DFT results

PBE0@PBE predicts that a neutral Se vacancy (site 2 of 7) in W4SSe7 in P3m1 (36-atom cell) has a theoretical gap between filled and empty levels of 1.419 eV.

PBE+D3(BJ) gives a neutral Br monovacancy in vacancy-ordered double perovskite rubidium hexabromotellurate in Fm$\bar{3}$m (simulation box of 36 atoms) a theoretical gap between filled and empty levels of 0.413 eV.

HSE03 predicts that Tl2O3 in R-3c has a theoretical gap between filled and empty levels of 0.000 eV.

r2SCAN+D4 gives tetradymite-type Sb2SeTe2 in R-3m (under -0.8% of biaxial strain in the (0001) plane (on the ordered crystal's own axes)) a theoretical gap between filled and empty levels of 0.024 eV.

DFT (PBE) predicts that In-site Zn in chalcopyrite copper indium sulfide (1 out of 8) has a theoretical gap between filled and empty levels of 0.000 eV.

B3LYP gives a neutral N monovacancy in disilicon dinitride oxide (Si$_{2}$N$_{2}$O) in Cmc2$_{1}$ (simulation box of 30 atoms) a theoretical gap between filled and empty levels of 2.137 eV, a net spin moment of the cell of 1 μB and a largest spin moment on one atom of 0.055 μB.

PBE0+D3(BJ)-ATM predicts that V substituting for Sn in SnGe2O6 in C2/c (1 in 4) has a theoretical gap between filled and empty levels of 3.778 eV, a net spin moment of the cell of 1 μB and a largest spin moment on one atom of 0.751 μB.

PBE+D3(BJ) predicts that a neutral Sb vacancy (site 4 of 6) in GaAl5Sb6 in Pm (24-atom cell) has a theoretical gap between filled and empty levels of 0.000 eV.

AM05 gives a neutral Si monovacancy (site 4 of 7) in GeSi$_{7}$ in Pm (simulation box of 32 atoms) a theoretical gap between filled and empty levels of 0.000 eV.

HSE06@PBE gives P substituting for O (next to 2 Si) in GeSiN2O in Cm (1 in 6) a theoretical gap between filled and empty levels of 2.150 eV, a net spin moment of the cell of 1 μB and a largest spin moment on one atom of 0.286 μB.

PBE+D3(BJ) gives the neutral Al self-interstitial in Ga$_{2}$AlP$_{3}$ in P$\bar{1}$ (simulation box of 24 atoms) a theoretical gap between filled and empty levels of 0.000 eV.

LAK gives Mo-site Ta in molybdenum diphosphide (MoP$_{2}$) in P6$_{3}$/mmc (1 out of 8) a theoretical gap between filled and empty levels of 0.000 eV.

r2SCANh gives S-site Cl (site 1 of 3) in SnGeS$_{3}$Se in P1 (1 out of 18) a theoretical gap between filled and empty levels of 1.271 eV, a net spin moment of the cell of 1 μB and a largest spin moment on one atom of 0.162 μB.

DFT (LDA) predicts that As-site Se (site 1 of 4) in GaAlAs$_{2}$ in Cm (with 25% selenium, at -0.8% equibiaxial strain parallel to the (100) plane ({0001} in the hexagonal setting)) has a theoretical gap between filled and empty levels of 0.000 eV.

HSE06@PBE predicts that O-site N (site 2 of 6) in Ga$_{4}$SnSiO$_{10}$ in Amm2 (3.33% N doping) has a theoretical gap between filled and empty levels of 2.523 eV, a net spin moment of the cell of 1 μB and a largest spin moment on one atom of 0.275 μB.

DFT (LDA) gives In-site Zn in InGaSe$_{2}$ in P$\bar{3}$m1 (1 out of 8) a theoretical gap between filled and empty levels of 0.000 eV.

DFT (PBEsol) gives Mg-site Al in Mg$_{4}$TeO$_{7}$ in F$\bar{4}$3m (1 out of 8) a theoretical gap between filled and empty levels of 0.000 eV.

PBE+D3(BJ) gives As substituting for Se (site 1 of 3) in Mo2Se3Te in Pmm2 (16.7% As) a theoretical gap between filled and empty levels of 0.000 eV.

WC gives InGaSb$_{2}$ in P3m1 a theoretical gap between filled and empty levels of 0.000 eV.

PBE+D3(BJ) predicts that Mo-site Sb (site 1 of 4) in MoSSe in P3m1 (1 out of 12) has a theoretical gap between filled and empty levels of 0.000 eV.

DFT (PBE) predicts that Cu substituting for Ru in marcasite-type RuSb2 in Pnnm (1 in 8) has a theoretical gap between filled and empty levels of 0.000 eV.

PBE0 predicts that Sb substituting for Si in Be2SiGeAs4 in I-4 (1 in 5) has a theoretical gap between filled and empty levels of 0.000 eV.

HSE06@PBE gives an As substitutional in sulfur (S) in P3$_{2}$21 (1 out of 27) a theoretical gap between filled and empty levels of 1.720 eV, a net spin moment of the cell of 1 μB and a largest spin moment on one atom of 0.276 μB.

rSCAN predicts that Sb-site Sn in gallium antimonide-I (1 out of 16) has a theoretical gap between filled and empty levels of 0.000 eV.

hybrid DFT (HSE06) gives Ge substituting for P (site 5 of 5) in LiP5 in Pna21 (1 in 20) a theoretical gap between filled and empty levels of 0.919 eV, a net spin moment of the cell of 1 μB and a largest spin moment on one atom of 0.308 μB.

PBE+D2 gives MoCrS$_{2}$Se$_{2}$ in P3m1 a theoretical gap between filled and empty levels of 0.060 eV.

DFT (PBE) predicts that Ge$_{2}$Si in P2$_{1}$/m has a theoretical gap between filled and empty levels of 0.076 eV.

GFN1-xTB (tight binding) predicts that a neutral Si monovacancy (site 1 of 3) in Ge$_{5}$Si$_{3}$ in P3m1 (simulation box of 32 atoms) has a theoretical gap between filled and empty levels of 0.000 eV.

rVV10 predicts that Sn-site vanadium in SnZrS$_{2}$Se$_{2}$ in P3m1 (1 out of 4) (remark: doubtful: the moment doesn't fit the electron count, so bands are partly filled on this k-mesh) has a theoretical gap between filled and empty levels of 0.000 eV.

SCAN gives N-site Cl (site 2 of 2) in Ti$_{4}$AlN$_{3}$ in P6$_{3}$/mmc (5.56% Cl doping) a theoretical gap between filled and empty levels of 0.000 eV.

DFT (PBEsol) gives N-site Se (site 1 of 4) in GeSi$_{2}$N$_{4}$ in R3m (1 out of 16) a theoretical gap between filled and empty levels of 0.000 eV.

rev-vdW-DF2 predicts that S-site Se (site 3 of 6) in Cd$_{2}$HgS$_{3}$ in P3m1 (1 out of 18) has a theoretical gap between filled and empty levels of 0.189 eV.